{"compound": "TaNbO4", "space_group": "Pmn21", "system": "at 5 GPa", "method": "PBEsol", "DOS near EF (about ±0.4 eV) [states/eV per atom]": 0.416}
{"compound": "Ta3WTi2C6", "space_group": "No. 164", "method": "PBEsol", "DOS near EF (about ±0.4 eV) [states/eV per atom]": 0.324}
{"compound": "Y2ScZn6Al6", "space_group": "No. 69", "method": "BEEF-vdW", "DOS near EF (about ±0.4 eV) [states/eV per atom]": 0.288}
{"compound": "PuIn", "space_group": "No. 123", "method": "PBEsol+D3(BJ)-ATM", "DOS near EF (about ±0.4 eV) [states/eV per atom]": 2.113, "spin polarization near EF [%]": 73.81, "max. atomic spin moment ms [μ_B]": 5.071}
{"compound": "ZrNb3Se8", "space_group": "No. 166", "system": "biaxially strained by +2.4% in the (0001) plane", "method": "r2SCAN", "DOS near EF (about ±0.4 eV) [states/eV per atom]": 0.568}
{"compound": "La2InTe", "space_group": "No. 10", "method": "PBEsol", "DOS near EF (about ±0.4 eV) [states/eV per atom]": 0.748, "relative energy E_rel (reference: R-3m ordering) [meV/atom]": -6.278}
{"compound": "V10Ru", "space_group": "No. 12", "system": "biaxially strained by +2% in the (001) plane", "method": "N12", "DOS near EF (about ±0.4 eV) [states/eV per atom]": 1.325}
{"compound": "WCoGe", "space_group": "No. 62", "system": "lattice fixed to that of TiCoGe", "method": "N12", "DOS near EF (about ±0.4 eV) [states/eV per atom]": 0.735}
{"compound": "HfTa2Co3Zn6", "space_group": "No. 35", "system": "lattice fixed to that of HfTa2Rh3Zn6", "method": "HSE06", "DOS near EF (about ±0.4 eV) [states/eV per atom]": 0.434}
{"compound": "SnPt3Se8", "space_group": "No. 164", "method": "GFN1-xTB (tight binding)", "remark": "doubtful: it relaxed to a cell whose proportions differ from the given one's by over 8%", "DOS near EF (about ±0.4 eV) [states/eV per atom]": 0.432}
{"compound": "Co2P", "space_group": "No. 225", "method": "r2SCAN", "DOS near EF (about ±0.4 eV) [states/eV per atom]": 0.590, "isotropic shear modulus μ (Hill approximation) [GPa]": 125.9, "VRH Young's modulus [GPa]": 322.2, "largest normal-mode wavenumber at the simulation cell's Brillouin-zone center [cm^-1]": 450.4, "Poisson's ratio (Voigt–Reuss–Hill average)": 0.280, "longitudinal wave speed cL in a polycrystal [km s⁻¹]": 7.443}
{"compound": "Zr2Sn3Se10", "space_group": "No. 12", "system": "-0.8% [010] uniaxial strain", "method": "LDA", "DOS near EF (about ±0.4 eV) [states/eV per atom]": 0.172, "energy relative to the unstrained structure [meV/atom]": 0.519, "longitudinal stress in uniaxial tension (+) or compression (−) [GPa]": -0.851}
{"compound": "Pt3Ni3GeSi5", "space_group": "No. 99", "method": "PBEsol", "DOS near EF (about ±0.4 eV) [states/eV per atom]": 0.286, "isotropic shear modulus μ (Hill approximation) [GPa]": 63.71, "VRH Young's modulus [GPa]": 171.6, "stiffness matrix element C11 [GPa]": 207.8, "stiffness matrix element C12 [GPa]": 174.6, "stiffness matrix element C13 [GPa]": 140.4}
{"compound": "CrRhNi6", "space_group": "No. 123", "method": "r2SCAN", "DOS near EF (about ±0.4 eV) [states/eV per atom]": 1.162, "spin polarization near EF [%]": -40.23, "max. atomic spin moment ms [μ_B]": 2.984}
{"compound": "Cu3SbSe4", "space_group": "No. 42", "method": "SCAN+rVV10", "DOS near EF (about ±0.4 eV) [states/eV per atom]": 0.340}
{"compound": "ordered SnS1.2Te0.8", "space_group": "No. 156", "method": "rev-vdW-DF2", "DOS near EF (about ±0.4 eV) [states/eV per atom]": 0.410}